Simulation summary

Compound & System & Method & Remark & Energy of the highest point on the proposed reaction path with respect to the isolated adsorbed products [eV] & Apparent activation energy along the proposed path, relative to the reactant in the gas phase [eV] \\
\hline
dissociation of adsorbed O3 into adsorbed O2 and O on CH2CHCH2-precovered Ir(211) (1.8 CH2CHCH2 per nm²) & 1.09 nm² cell & rev-vdW-DF2 & this method missed its lab check on clean surfaces' barriers; no saddle, as the path falls straight to the products & 2.83 & -3.61 \\
the reaction H2O2* → 2 OH* on Mo(110) precovered with 1.8 CH2CHCHCH2 per nm² & 1.12 nm² cell & rev-vdW-DF2 & this method missed its lab check on clean surfaces' barriers; the layer has a lower arrangement that the search missed; a lower path, on which other bonds change too, may exist; no saddle, as the path falls straight to the products; a reactant or product has no intact minimum & 5.24 & -0.84 \\